{"compound": "AgBaBi", "space_group": "P63/mmc", "system": "+3% biaxial strain in the (11-20) plane", "method": "DFT-PBEsol", "strain component in the direction normal to (11-20) [%]": -1.763}
{"compound": "hexagonal La2O3", "space_group": "P-3m1", "system": "+1% biaxial strain in the (11-20) plane", "method": "DFT-PBEsol", "strain component in the direction normal to (11-20) [%]": -0.987}
{"compound": "Al3Ru", "space_group": "P63/mmc", "system": "-2% biaxial strain in the (11-20) plane", "method": "DFT (r2SCAN)", "strain component in the direction normal to (11-20) [%]": 1.220}
{"compound": "Ga4AlBAs6", "space_group": "P3m1", "system": "+1% biaxial strain in the (11-20) plane", "method": "hybrid DFT (HSE06)", "strain component in the direction normal to (11-20) [%]": -0.574}
{"compound": "Ta2W9Mo", "space_group": "P-3m1", "system": "+1.6% biaxial strain in the (11-20) plane", "method": "DFT (r2SCAN)", "strain component in the direction normal to (11-20) [%]": -1.339}
{"compound": "BeCu4S5", "space_group": "R3m", "system": "+0.5% biaxial strain in the (11-20) plane", "method": "DFT (r2SCAN)", "strain component in the direction normal to (11-20) [%]": -0.521}
{"compound": "InN2STi4", "space_group": "P-6m2", "system": "-1.2% biaxial strain in the (11-20) plane", "method": "DFT (r2SCAN)", "strain component in the direction normal to (11-20) [%]": 0.802}
{"compound": "AuGa3Zr2", "space_group": "R-3m", "system": "+2.4% biaxial strain in the (11-20) plane", "method": "DFT (r2SCAN)", "strain component in the direction normal to (11-20) [%]": -1.602}